## third intermediate in the aqueous cleavage of the Ge-O bond of Ge(OH)F2-OSiH3 (a cluster model of SiGe's oxide) by water, 3 further explicit waters, in pure water, associative path; at this point: adduct
ωB97M-V/SMD//B3LYP-D4 results
Wiberg bond index of the Ge–O bond to the leaving group: 0.54
IAO partial charge of the central Ge: 1.76 e
leaving-oxygen IAO charge: -0.95 e

## the reaction CH3CH2OH* → CH3CHOH* + H* on Ir(111) precovered with 2.5 Me-amd per nm², 1.61 nm² cell, Me-amd: N,N'-dimethylacetamidinate
r²SCAN+rVV10//rev-vdW-DF2 results
remark: the same calculation in rev-vdW-DF2 missed its lab check on clean surfaces' barriers; any barrier to entering the layer is left out
apparent activation energy relative to the gas-phase reactant: -0.13 eV

## Ag/Ti(0001) (single adatom, B step, triangular microfacet)
PBEsol results
remark: the same calculation in r2SCAN+rVV10 missed its lab check on metal adatoms
adatom adsorption energy at the lower step edge, referenced to the isolated atom (negative if bound): -3.516 eV

## MgO (Fm-3m), Sc on Mg's site next to a vacancy of Mg, charge +1, spin 1, about C2v symmetry, nucleus: Sc with 6 O at 2.04 to 2.18 Å, part of the defect, 4.6 Å from the atom with the most spin
r²SCAN on HSE06 geometries results
remark: HSE06, which gave the structure, may spread the hole too far
site spin magnetisation (Voronoi-cell integration): -0.001 electrons

## single Mn adatom on the bare wurtzite ZnO(101̄0) surface
transition-state theory on r²SCAN+rVV10 results
remark: this method missed its lab check on barriers; the search for paths was incomplete; the adatom is metastable, as it's lower once it enters or rearranges the surface
per-path rate constant for hopping in the direction with the second-lowest barrier at 25 °C: 9.8e-13 s⁻¹
per-path rate constant for hopping in the direction with the second-lowest barrier at 100 °C: 1.2e-07 s⁻¹
per-path rate constant for hopping in the direction with the second-lowest barrier at 250 °C: 0.071 s⁻¹
per-path rate constant for hopping in the direction with the second-lowest barrier at 400 °C: 110 s⁻¹

## CoAl (Pm3̄m, no. 221), in shear on (123) along [-1-11], other stresses relaxed
r2SCAN results
true shear stress at a shear strain of 1.4%: 1.67 GPa
true shear stress at a shear strain of 3.5%: 3.90 GPa
true shear stress at a shear strain of 7%: 6.98 GPa
true shear stress at a shear strain of 10.5%: 9.45 GPa
true shear stress at a shear strain of 14%: 11.4 GPa
true shear stress at a shear strain of 17.5%: 12.8 GPa

## monoclinic HfO₂ (P2₁/c, no. 14), Ti-N pair (Ti(Hf)–Nᵢ), net spin 0 μB at charge -1 and 1 μB at charge -2, in a metastable form at charge -2
r2SCAN results
remark: one charge is never the lowest (negative U); one vibration describes it poorly; the host also self-traps holes; such values missed their lab check
photoluminescence linewidth at 0 K for recombination of a valence-band hole with the defect in charge state -2: 0.41 eV

## the aqueous equilibrium [Fe(C2H4NO2)2(H2O)2]⁺ + C2H4NO2⁻ ⇌ [Fe(C2H4NO2)3] + 2 H2O, ligand, in any protonation state: glycinate
r²SCAN-D4/SMD//B3LYP-D4 with 12 explicit outer waters results
remark: the same calculation in ωB97M-V/SMD missed its lab check; the method's mean absolute error on like measurements is 2.9 log units
base-10 logarithm of the binding constant K at 25 °C: 4.4

## 2-atom Ta cluster on the bare RuAl(110) surface, lowest form found, unreacted with the surface
PBEsol results
remark: the same calculation in r2SCAN+rVV10 missed its lab check
average adatom–adatom binding energy per atom of the cluster, isolated-adatom reference (positive = attractive): -0.28 eV
energy cost of splitting off one atom as an isolated adatom: -0.57 eV
excess energy per atom relative to the bulk metal: 0.96 eV
binding energy per atom relative to free atoms (positive = bound): 7.97 eV

## aqueous oxidation of the Ge-Ge bond of GeH3-GeH3 (a cluster model of germanium) by ClO⁻, 3 further explicit waters, etchant at 1 mol/L, one-step oxidation
r²SCAN-D4/SMD//B3LYP-D4 results
remark: this method missed its lab check; only the oxidant's O transfer was searched, and its Cl transfer may be much faster; ωB97M-V's barriers for Ge and SiGe are far above those from measured etch rates
free energy of activation ΔG_act (25 °C, max. rise from reactants or any prior minimum): 86.8 kJ/mol
lg(k/s⁻¹) per bond from Eyring theory at 25 °C and c(etchant) = 1 mol/L: -2.4

## reaction Cu(hfac)(cod)* + H* → Cu(cod)* + Hhfac* on Al-terminated θ-CuAl2(001) precovered with 13.7 H per nm², 1.83 nm² cell, Hhfac: hexafluoroacetylacetone (enol), cod: 1,5-cyclooctadiene, hfac: hexafluoroacetylacetonate
optB88-vdW//rev-vdW-DF2 results
remark: the same calculation in rev-vdW-DF2 missed its lab check on clean surfaces' barriers; the surface itself rearranges; the layer rearranges into a higher form than its reference, and a lower one may exist; an adsorbed state may be short-lived; it may split as it lands; may include a further rebuilding of the surface; only an estimate, as no saddle converged
activation energy relative to the separately adsorbed reactants: 2.30 eV

## cubic Sc₂O₃, substitutional Al on the Sc site (Al(Sc)), on the Sc site with 6 O neighbours at a mean 2.12 Å, net spin 0 μB at charge 0 and 1 μB at charge -1
HISS results
remark: from an extrapolated curve; such values missed their lab check
structural relaxation energy of the q = -1 state from the atomic positions of the q = 0 state: 1.33 eV
Huang–Rhys S of the final charge state -1 after a vertical transition at the geometry of charge state 0: 27

## hydroxylated α-cristobalite SiO₂(101) (single silanols, 4.9 OH/nm²), band of the bend of OH bonded to La (one mode per cell) at the reacting site after the step La-O-H* + HfCl4 → La-O-HfCl3* + HCl (earlier: LaCp3 binds at O-H and loses Cp as CpH, then H2O replaces the grafted group's Cp with OH, releasing CpH (twice)), 1.6 nm² cell
r²SCAN+rVV10 results
remark: such values missed their lab check in r2SCAN+rVV10; the product may have lower forms; less sure, as it couples to atoms that were held
harmonic frequency: 439 cm⁻¹
harmonic wavenumber with deuterium substituted for hydrogen: 331 cm⁻¹

## ZnSe, Li-vacancy pair (Li(Zn)–v(Se)), charge -1, atom: Zn with 3 Se at 2.52 to 2.60 Å and 2 Zn at 2.97 to 2.98 Å, 1.9 Å from the defect
PBEsol ΔSCF on r²SCAN geometries results
remark: such values missed their lab check, which had only other elements
Zn 2p core-electron binding energy shift (ΔCEBE) relative to the pristine lattice: -0.25 eV

## ZrSiO₄ (I4₁/amd, no. 141), N-Y pair (N(O)–Y(Zr)), charge 0, spin 1, about Cs symmetry
r²SCAN on HSE06 geometries results
remark: such values missed their lab check; not corrected for spin contamination; values under 150 MHz may be the supercell's
ZFS parameter D (spin-spin only): 44646 MHz
absolute value of the rhombic ZFS parameter E (spin-spin part): 125 MHz

## one Ga atom on free-standing graphene with a six-atom hole (one ring) whose 6 rim atoms each carry one F
HSE06+rVV10 on r²SCAN+rVV10 geometries results
remark: the same calculation in r2SCAN+rVV10 missed its lab check; a lower state that displaces an atom of the sheet isn't counted
E_ads at the most favorable site, referenced to the isolated atom, positive for binding: 0.86 eV
energy relative to an adatom on the pristine sheet at its deepest site: 0.14 eV

## homogeneous gas-phase protolytic reaction between RhH₂Cl and H₂ producing RhH₃ and HCl
collision-limit rate theory on CCSD(T)//ωB97X-D3(BJ) results
remark: the same calculation in ωB97M-V missed its lab check on rates; no saddle was found, and the real rate may be far lower
base-10 logarithm of an upper limit to the limiting high-pressure rate constant k_∞ in cm³ molecule⁻¹ s⁻¹ at 100 °C: -11.6
base-10 logarithm of an upper limit to the limiting high-pressure rate constant k_∞ in cm³ molecule⁻¹ s⁻¹ at 200 °C: -11.0
base-10 logarithm of an upper limit to the limiting high-pressure rate constant k_∞ in cm³ molecule⁻¹ s⁻¹ at 300 °C: -10.6
base-10 logarithm of an upper limit to the limiting high-pressure rate constant k_∞ in cm³ molecule⁻¹ s⁻¹ at 400 °C: -10.4

## h-BN (P6₃/mmc, no. 194), C-N pair (C(B)–N(B)), at the measured lattice, charge 0, C1 symmetry, atom: the defect's C, with 3 N as neighbours
r2SCAN results
Einstein frequency along the stiffest axis (all other atoms fixed): 1296 cm⁻¹
single-atom vibrational frequency along the axis of intermediate stiffness with all other atoms frozen: 1063 cm⁻¹
lowest principal Einstein frequency of the atom with the rest of the lattice held fixed: 676 cm⁻¹

## bare CoSi2(111), ending in a Si-Co-Si trilayer, ordered monolayer of the amine C12H27N (R-NH2 → RNH2*, R = dodecyl)
BEEF-vdW on rev-vdW-DF2 geometries results
remark: not checked against measurements; a small difference, which magnifies errors; at one density or more, not every molecule is bonded to the surface
ΔE_rxn per additional molecule for a coverage change from 3.28 to 4.10 nm⁻² (exothermic if negative): -1.6 eV
ΔE_rxn per additional molecule for a coverage change from 4.10 to 5.47 nm⁻² (exothermic if negative): 4.2 eV

## the reaction Ru(chd)(CO)3* → Ru(cyclo[CH2CHCHCHCHCH])(CO)3* + H* on Ru/Si-terminated CsCl-type RuSi(110), chd: 1,3-cyclohexadiene
RPBE//rev-vdW-DF2 results
remark: this method puts whole depositions too far uphill; an adsorbate's ring lies on the surface, and has nearly left its metal
ΔE_rxn (species adsorbed separately): 0.67 eV

## Mo(C₆H₆)₂* → Mo(C₆H₆)* + C₆H₆* step on Si-terminated tetragonal-phase MoSi₂(112) at a CH₃ pre-coverage of 4.8 nm⁻², 1.65 nm² cell
r²SCAN+rVV10//rev-vdW-DF2 results
remark: the same calculation in rev-vdW-DF2 missed its lab check on clean surfaces' barriers; the barrier may be too high, as the path starts above the reactants' lowest state; the layer rearranges into a higher form than its reference, and a lower one may exist; the path may rise further; only an estimate, as no saddle converged
activation energy (E_a) relative to the adsorbed reactant state: 0.93 eV
apparent activation energy relative to the gas-phase reactant: 0.27 eV

## 4H-SiC, Al-C pair (Al(Si)–Cᵢ), 4H polytype, charge +1, on the Si site with 4 C at 1.89 to 1.90 Å and the C site with 4 Si at 1.89 Å
r2SCAN results
remark: such values missed their lab check
initial-state C 1s core-level binding-energy shift relative to the perfect crystal, averaged over 2 atoms 3.3 Å from the defect center: 0.64 eV
initial-state C 1s BE shift vs. pristine bulk (one atom, 4.0 Å from defect center): 0.61 eV

## AlN, substitutional Ag on the Al site (Ag(Al)), charge -1, spin 1/2, about C3v symmetry, nucleus: Al with 4 N at 1.84 to 1.91 Å, 4.97 Å from the atom with the most spin, mean of 3 alike
HSE06 results
remark: the isotropic part lacks core polarization
²⁷Al principal hyperfine constant A_ii (smallest in magnitude): 0.80 MHz
intermediate-magnitude principal value of the ²⁷Al hyperfine tensor: 1.29 MHz
largest-magnitude principal value of the ²⁷Al hyperfine tensor: 3.50 MHz

## LiTaO₃ (R3c, no. 161), LiNbO3-type structure, in tension along [10-11], other stresses relaxed
RPBE results
remark: the structure may change to another form before the highest stress; past the first instability in r2SCAN
true stress at 10% tensile strain: 7.62 GPa
true stress at 12.5% tensile strain: 8.64 GPa